| Compound | Space group | Functional | Theoretical electronic band gap [eV] |
|---|---|---|---|
| CdBiSb | P1 | HSE | 0.00 |